First-principles data

Q: What does r2SCAN on r2SCAN+rVV10 geometries give for the reaction Si-C + H2 → Si-H + H-C of one molecule with one Si-C bond in organosilicate glass (SiCOH) with CH2 as a quarter of its bridges (modelled as Si32C16O48H32) (at one 1.86 Å bond picked for a low transition state, with the attacked Si bonded to 1 O and 3 C, and the leaving C to 2 H and 2 Si at angles of 99°, 107° and 132° to the bond) (remark: the same calculation in r2SCAN+rVV10 missed its lab check on reaction energies; the glass is a bond-switching model)?
A: The net reaction energy E$_{rxn}$ (reference: molecule in vacuum and empty glass matrix, negative values favorable) is 0.46 eV.

Task: estimate the transition-state theory on optB88-vdW//r2SCAN+rVV10 result for the reaction RuCp2 → C10H9Ru* + H* (by C-H scission; RuCp2 = bis(cyclopentadienyl)ruthenium) at a full inhibitor layer of butylphosphonic acid (bound by BuPO3H2 → PC4H10O3* + ½ H2; 5.7 per nm²), less one molecule per cell, on clean Ru(0001) (at a gas pressure of 10 Pa, in a 1.57 nm² simulation cell) (remark: not checked against measurements; an unconfirmed saddle; the reference layer relaxed to a lower form; the top may be a constrained point on the way into the layer; with estimated vibrations).
Answer: E$_{a}$(from adsorbed state, 250 °C) in the Arrhenius rate law 1.79 eV, log10 k$_{fwd}$ (k$_{fwd}$ in s⁻¹, adsorbed reactant) at 250 °C -5.2, log k$_{b}$ (base 10, backward reaction, s⁻¹) at 250 °C 10.4 and log10 of the reactive sticking coefficient at 250 °C -16.3

Q: What does binary-encounter-Bethe (BEB) theory on Hartree-Fock orbitals with an ωB97M-V threshold give for gaseous Se(SMe)2 (name: bis(methanethiolato)selenium) (remark: not checked against measurements)?
A: The electron-impact TICS at 10 eV is 0.423 Å², the electron-impact TICS at 12 eV is 1.63 Å², the electron-impact TICS at 15 eV is 3.86 Å², the electron-impact TICS at 20 eV is 7.82 Å², the electron-impact TICS at 30 eV is 13.0 Å² and the electron-impact TICS at 50 eV is 16.8 Å².

Q: What does ωB97X-D3(BJ) give for gaseous Mo(NtBu)2(NMe2) (name: bis(tert-butylimido)(dimethylamido)molybdenum)?
A: The charge on the Mo atom from Hirshfeld population analysis (HPA) is 0.62 e, the Hirshfeld charge on each tert-butylimido ligand is -0.26 e, the Hirshfeld charge on the NMe2 ligand is -0.10 e, the Hirshfeld spin on Mo is 0.98, the Hirshfeld spin population on each tert-butylimido ligand is 0.00 and the dimethylamido ligand spin population from Hirshfeld analysis is 0.01.

Q: What does LDA give for Sr-Sn co-doped wurtzite GaN with 12.5% Sr and 12.5% Sn on the cation sites (0 GPa, Ga$_{36}$Sr$_{6}$Sn$_{6}$N$_{48}$ quasirandom supercell, single configuration) (remark: the same calculation in r2SCAN+rVV10 missed its lab check; the gap is narrow, which makes responses unsure)?
A: The high-frequency dielectric constant perpendicular to the c axis is 6.70 and the high-frequency dielectric constant parallel to the c axis is 6.93.

Q: What does r2SCAN+rVV10 give for tetragonal (P42/nmc) ZrO2 with Lu on 6.25% of the cation sites and compensating vacancies on 1.56% of the O sites (stress-free, one quasi-random Zr30Lu2O63 cell)?
A: The mean Born effective charge on Lu atoms is 3.96 e, the mean Born effective charge on Zr atoms is 5.42 e and the mean Born effective charge on O atoms is -2.71 e.

Task: estimate the PBE0-D3(BJ)//ωB97X-D3(BJ) result for the gas-phase oxidative addition MoCp2 + SiH4 → MoH(SiH3)Cp2 (remark: the same calculation in ωB97M-V missed its lab check on activation energies; spin-contaminated).
Answer: ΔH‡ (298 K, singlet path, vs. separated reactants) 27.7 kJ/mol

Task: estimate the HSE06 on r2SCAN+rVV10 geometries result for a free-standing (100) film of 6 cation layers cut from monoclinic (P21/c) ZrO2 (bare) (remark: not checked against measurements; the k-mesh can miss a band edge).
Answer: ionization energy averaged over both surfaces 8.25 eV, electron affinity E$_{vac}$ − E$_{C}$ (avg. of both sides) 3.26 eV and calculated VBM–CBM gap (counting any surface states) 5.0 eV

Q: What does PBE0-D3(BJ) give for the gas-phase reaction Hf(OMe)3(OEt) → Hf(OH)(OMe)3 + C2H4 (remark: not checked against measurements)?
A: The ΔrH(298 K) is 75.0 kJ/mol and the reaction entropy at 298 K and 1 bar is 174 J/(mol K).

Task: estimate the harmonic transition-state theory on r2SCAN+rVV10//rev-vdW-DF2 result for CHNH$_{2}$* dissociation to NH$_{2}$* + CH* on Mo$_{3}$Si(110)-Si (remark: the same calculation in rev-vdW-DF2 missed its lab check on barriers).
Answer: log10 k$_{fwd}$ (s⁻¹) at 200 °C 3.5, log10 k$_{fwd}$ (s⁻¹) at 300 °C 5.3, log10 k$_{fwd}$ (s⁻¹) at 400 °C 6.6 and log10 of the reverse rate constant in s⁻¹ at 300 °C, per site at unit coverages 0.4

Task: estimate the RPBE//rev-vdW-DF2 result for SiH$_{3}$SiH$_{2}$ on Ni(111) (remark: the same calculation in rev-vdW-DF2 missed its lab check; some starts fell apart, so it may be short-lived).
Answer: formation energy relative to SiH$_{4}$(g) and H$_{2}$(g) -1.01 eV

Task: estimate the HSE06 on r2SCAN geometries result for an O atom (bonded to 2 In, 1 Ga and 1 Zn; 3.03 Å from the defect) at an O vacancy (charge +2; the missing O was bonded to 1 Ga and 2 Zn; nearest metals Zn at 2.6 Å, Zn at 2.8 Å, Zn at 2.9 Å, Ga at 2.9 Å and Ga at 3.5 Å) in amorphous InGaZnO4 (remark: such values missed their lab check; a learned potential made the glass).
Answer: C_Q (e²qQ/h) of ¹⁷O -4.84 MHz

Task: estimate the HSE06-D3(BJ)//r2SCAN+rVV10 with a ωB97M-V cluster correction result for the etch step (*O)SiF3 + HF(g) → *OH + SiF4(g) (HF breaking the last Si-O back bond; once the site has reacted with 2 HF) on a-SiO$_{2}$ (1.4 free OH nm⁻²) (reacting Si initially has nearest neighbors F at 1.56, 1.57 and 1.58 Å and O at 1.59 Å and loses its bond to the one at 1.59 Å, 1.45 nm² cell) (remark: not checked against measurements; one patch of a glass that a learned potential made; one site of one small amorphous model; the surface is metastable, as it has a lower form).
Answer: E$_{ads}$ = E(surface + reactant) − E(surface) − E(reactant) -0.53 eV, reaction energy from separated reactants to separated products 0.08 eV, adsorbed product complex energy with respect to the isolated reactants -0.20 eV and desorption energy E$_{des}$ of the volatile product 0.28 eV

Q: What does r2SCAN-D4//ωB97X-D3(BJ) give for gaseous SnOF (name: fluorooxotin) (remark: not checked against measurements)?
A: The ionisation energy (vertical) is 10.44 eV, the E(neutral) − E(anion) with both at the neutral equilibrium geometry is 2.69 eV, the adiabatic electron affinity is 2.97 eV and the vertical detachment energy of the anion is 3.16 eV.

Task: estimate the HSE06 result for Ga$_{2}$InAu$_{2}$ [P6$_{3}$/mmc, no. 194] (geometry optimized at the r²SCAN level).
Answer: ρ₀λ product along a (constant mean free path approximation) 10.2 ×10⁻¹⁶ Ω m², ρ₀λ product along c (constant mean free path approximation) 19.9 ×10⁻¹⁶ Ω m² and resistivity-mean free path product ρλ in the constant-λ approximation (from the orientationally averaged conductivity) 12.2 ×10⁻¹⁶ Ω m²

Task: estimate the optB88-vdW//r2SCAN+rVV10 result for the reaction O-H* + Mo(C6H6)2 → O-Mo(C6H6)(C6H6·H)* on amorphous WO$_{3}$ with an OH density of 4.1 nm⁻², as a model of native W oxide (1.46 nm² of surface per supercell) (remark: r2SCAN+rVV10 missed its lab check on barriers; a lower path may exist; a spin crossing wasn't calculated; an electron probably moves on adsorption; may be too low, as electrons probably enter the slab's coarsely sampled conduction band; one patch of a glass that a learned potential made; the adsorbed molecule is an ion; the path was followed in a higher electronic state).
Answer: activation barrier relative to the adsorbed state 1.12 eV

Q: What does LDA give for t-Hf$_{0.5}$Zr$_{0.5}$O$_{2}$:La (P42/nmc) with 12.5% La on the cation sublattice and 3.12% charge-compensating V_O on the O sublattice (Hf$_{14}$Zr$_{14}$La$_{4}$O$_{62}$ SQS supercell, one configuration, matched to the polar phase's (111) plane at -2% biaxial strain, own lowest-energy orientation) (remark: the same calculation in r2SCAN+rVV10 missed its lab check; the tetragonal cell is distorted, and is tetragonal only on average)?
A: The average clamped static dielectric constant is 30.5, the static relative permittivity perpendicular to the film plane, strain held fixed, 4-fold axis inclined about 55° to the normal is 30.0, the minimum principal static dielectric constant (clamped, constant strain) is 24.9, the middle eigenvalue of the static dielectric tensor at fixed strain is 30.7 and the maximum principal value of the clamped static dielectric tensor (constant strain) is 35.9.

Q: What does rev-vdW-DF2 give for the reaction of adsorbed H$_{2}$ with adsorbed Br to form adsorbed HBr and adsorbed H on tungsten (110) (remark: not checked against measurements)?
A: The reaction energy at infinite separation of the adsorbed species is 1.47 eV.

Task: estimate the HSE06 + Boltzmann transport with a constant mean free path result for Heusler SnPd$_{2}$Sc (geometry optimized at the r²SCAN level) (remark: the same calculation in r2SCAN missed its lab check).
Answer: low-field Hall coefficient R$_{0}$ at T = 295 K 3.57 ×10⁻¹⁰ m³/C

Q: What does HSE06 give for monoclinic (P21/c) ZrO2 with Fe on 6.25% of the cation sites and compensating vacancies on 1.56% of the O sites (stress-free, one quasi-random Zr30Fe2O63 cell)?
A: The average clamped static dielectric constant is 19.4, the minimum principal static dielectric constant (clamped, constant strain) is 16.9, the middle eigenvalue of the static dielectric tensor at fixed strain is 20.2 and the maximum principal value of the clamped static dielectric tensor (constant strain) is 21.3.

Task: estimate the r2SCAN-D4//ωB97X-D3(BJ) result for InCl$_{2}$⁻ formation by electron attachment to gas-phase InCl$_{2}$I with loss of a neutral iodine atom (remark: not checked against measurements).
Answer: thermodynamic threshold energy at 0 K -0.64 eV

Task: estimate the RPBE on r2SCAN geometries result for the intrinsic stacking fault on (111) in a random fcc Au0.917Pd0.083 alloy (without segregation) (remark: the same calculation in r2SCAN missed its lab check).
Answer: γ$_{SF}$ 40.1 mJ/m²

Q: What does r2SCAN give for the SnS-type SnTe monolayer (biaxial strain: -2%, starting geometry for relaxation: polar) (remark: not checked against measurements)?
A: The 2D stress σ along the armchair direction (σ > 0 for tension) is -0.81 N/m and the σ_2D along the zigzag direction (tensile > 0) is -1.28 N/m.

Task: estimate the r2SCAN+rVV10 result for HfCp(NMe2)3 adsorbed on Si0.5Ge0.5(100)-(2×1), with one H on each dimer atom (coverage 0.82 × 10¹⁴ cm⁻², molecular state) (remark: one random arrangement of the alloy).
Answer: adsorption-induced deformation energy of the surface 0.01 eV, adsorbate preparation energy 0.04 eV, adsorbate-surface interaction energy relative to the deformed fragments -0.69 eV and non-local van der Waals contribution to the adsorption energy -0.54 eV

Q: What does a collision-limit estimate on r2SCAN-D4//PBE0-D3(BJ) give for the gas-phase reaction Se(NEtMe)2 → Se(NEtMe) + NEtMe (remark: not checked against measurements)?
A: The log10 of the upper-bound first-order rate constant (s⁻¹) in the high-pressure limit at 200 °C is 4.2, the log10 of the upper-bound first-order rate constant (s⁻¹) in the high-pressure limit at 300 °C is 7.1 and the log10 of the upper-bound first-order rate constant (s⁻¹) in the high-pressure limit at 400 °C is 9.1.

Q: What does PBEsol on HSE06 geometries give for S on Si's site in diamond cubic Si [Fd-3m] (charge +1, spin 1/2, about C3v symmetry, nucleus: Si with 4 Si at 2.35 to 2.37 Å, 3.77 Å from the atom with the most spin, mean of 6 alike)?
A: The local spin population from Voronoi analysis is 0.010 electrons.

Q: What does r2SCAN give for an O atom (bonded to 3 In and 1 Zn; to 2 In and 2 Zn without the defect; 2.68 Å from the defect) at an O vacancy holding one H (charge -1; as H on metal; the missing O was bonded to 2 In and 1 Zn; nearest metals In at 1.6 Å, In at 1.8 Å, Zn at 2.3 Å, In at 3.2 Å and In at 3.3 Å) in a-In-Zn-O (cation ratio In:Zn = 1:1) (remark: not checked against measurements; a learned potential made the glass; the structure isn't a minimum in HSE06; it may ionize in a larger cell; metals trap two of the electrons, and in HSE06 such forms are almost never as stable as charge +1; without the cell's charged background, about 0.2 eV higher per unit of positive charge; with the core hole its sign may differ)?
A: The initial-state oxygen 1s core-electron binding energy minus its mean value in the film without defects is 0.16 eV and the initial-state contribution to the O 1s binding energy shift, referenced to the same atom with no defect present is 0.01 eV.

Task: estimate the DD-RSH-CAM result for Pd$_{\mathrm{Si}}$ in Si$_{2}$ON$_{2}$ [Cmc2$_{1}$, no. 36] (remark: less sure for a partly filled d or f shell; the host's gap may be too wide).
Answer: trap level E$_{t}$ − E$_{v}$ (2-/3-) 6.41 eV, trap depth E$_{c}$ − E$_{t}$ (2-/3-) 1.70 eV, trap level E$_{t}$ − E$_{v}$ (3-/4-) 6.66 eV and trap depth E$_{c}$ − E$_{t}$ (3-/4-) 1.44 eV

Q: What does harmonic transition-state theory on RPBE//rev-vdW-DF2 give for the reaction AlH2F* → AlHF* + H* on Al/Ir-terminated IrAl(110)?
A: The log10 γ at 300 °C, γ = reaction probability per gas-surface collision is 0.0.

Task: estimate the r2SCAN+rVV10 result for t-Hf$_{0.5}$Zr$_{0.5}$O$_{2}$:Nd (P42/nmc) with 18.8% Nd on the cation sublattice and 4.69% charge-compensating V_O on the O sublattice (0 GPa, Hf$_{13}$Zr$_{13}$Nd$_{6}$O$_{61}$ quasirandom supercell, single configuration) (remark: the tetragonal cell is distorted, and is tetragonal only on average; nearer to cubic than to tetragonal).
Answer: ECN of O 3.4 and average bond length of O 2.167 Å

Task: estimate the HSE06 result for interstitial oxygen near the interface between amorphous Al$_{2}$O$_{3}$ and the underlying amorphous InGaZnO$_{4}$ (5.3 Å into the amorphous InGaZnO4 from interface 2, bonded to 1 Ga + 1 O + 1 Zn at charge +2, bonded to 1 Ga + 2 In at charge -2) (remark: one site in one model; this method missed its lab check; includes rebonding).
Answer: vertical trap level E$_{T}$ − E$_{V}$(a-InGaZnO$_{4}$) for charge +1 → 0 3.12 eV, E(q = 0, geometry of q = +1) − E(q = 0, relaxed geometry) 1.70 eV, vertical trap level E$_{T}$ − E$_{V}$(a-InGaZnO$_{4}$) for charge 0 → +1 0.26 eV, E(q = +1, geometry of q = 0) − E(q = +1, relaxed geometry) 1.16 eV and offset ΔQ of the potential energy minima in the configuration coordinate diagram, +1/0 5.2 amu^½ Å

Q: What does scalar-relativistic CCSD(T) give for an isolated Tc⁰–Ru⁰ atom pair (zero of energy at infinitely separated atoms, lowest electronic state obtained) (remark: not checked against measurements)?
A: The interaction potential at an internuclear distance of 1 Å is 182.0 eV, the interaction potential at an internuclear distance of 1.1 Å is 107.5 eV, the interaction potential at an internuclear distance of 1.2 Å is 62.63 eV, the interaction potential at an internuclear distance of 1.3 Å is 35.33 eV, the interaction potential at an internuclear distance of 1.4 Å is 18.75 eV and the interaction potential at an internuclear distance of 1.5 Å is 8.634 eV.